Q: What does HSE06 give for substitutional tungsten (W_Ga) near the interface in an amorphous Al<sub>2</sub>O<sub>3</sub>-on-InGaZnO<sub>4</sub> stack, both layers amorphous (0.6 Å into the amorphous InGaZnO4 from interface 2, at a site bonded to 5 O) (remark: one site in one model; shallow levels aren't counted)?
A: The stable charge q between the valence and conduction band edges of a-InGaZnO<sub>4</sub> is 3 e.

Task: estimate the HSE06 result for In_i at the a-SiO<sub>2</sub>/a-InGaZnO<sub>4</sub> interface (model no. 2) (2.3 Å into the amorphous InGaZnO4 from interface 1, bonded to 4 O at charge +3) (remark: one site in one model; shallow levels aren't counted; includes a wider rearrangement of the stack; the defect moves or rebonds away from this site).
Answer: stable charge q between the valence and conduction band edges of a-InGaZnO<sub>4</sub> 3 e

Q: What does HSE06 give for defect complex of W_Ga and H near the interface of amorphous HfO<sub>2</sub> on amorphous InGaZnO<sub>4</sub> (6.1 Å into the amorphous InGaZnO4 from interface 1) (remark: one site in one model; shallow levels aren't counted; includes a wider rearrangement of the stack)?
A: The stable charge q between the valence and conduction band edges of a-InGaZnO<sub>4</sub> is 4 e.